Computed values

CrIr3Rh2 [Amm2] / PBEsol / volume: 13.4 Å³ per atom
Mo$_{15}$Sn$_{2}$Se$_{19}$ [R$\bar{3}$c], -3% biaxial strain in the (0001) plane / PBEsol / ΔE vs. the undeformed cell: 8.507 meV atom⁻¹ / direction-averaged in-plane stress σ$_{ip}$ (positive for tension): -2.169 GPa
CrAg$_{5}$ [Cmmm] / LDA / DOS within ~0.2 eV of E$_{F}$: 0.352 states/eV per atom / spin polarization around the Fermi energy: -12.19 % / highest spin moment of any atom: 3.970 Bohr magnetons
Cs$_{2}$SeS$_{2}$ [Cmc2$_{1}$], -2% uniaxial strain along [001] / PBEsol / hole effective mass (harmonic mean over directions): 2.175 m₀ / ΔE vs. the undeformed cell: 0.894 meV atom⁻¹ / axial stress under uniaxial loading (tensile positive): -0.400 GPa
PdNi$_{2}$CoIn$_{2}$ [Cmmm] / r2SCAN / DOS within ~0.2 eV of E$_{F}$: 0.686 states/eV per atom / spin polarization around the Fermi energy: -43.03 % / highest spin moment of any atom: 2.335 Bohr magnetons
CsRbI$_{2}$O$_{6}$ [Pm], on the lattice of CsKI2O6 / PBEsol / median optical excitation energy: 6.923 eV
TaPd [P4/nmm] / HSE06 (remark: doubtful: it includes the strain energy of another functional's geometry) / heat of formation: -0.50 eV/atom
HgCoC$_{4}$N$_{4}$Se$_{4}$ [I$\bar{4}$], +0.8% biaxial strain in the (001) plane / HSE06 / computed band gap: 3.21 eV
C$_{28}$H$_{24}$N$_{2}$O$_{4}$S$_{4}$ [P$\bar{1}$], at 1.5 GPa / rVV10 (remark: doubtful: the cell isn't fully relaxed) / softest optical mode frequency at q = 0 (negative if unstable): 54.22 1/cm
Cr$_{2}$C [Pnnm] / r2SCAN-L / DOS within ~0.2 eV of E$_{F}$: 0.933 states/eV per atom
BaCu2P2 [I4/mmm] / PBEsol / DOS within ~0.2 eV of E$_{F}$: 0.480 states/eV per atom
CoIr$_{3}$Ge$_{2}$ [P$\bar{6}$m2] / RPA@r2SCAN / heat of formation: 0.01 eV/atom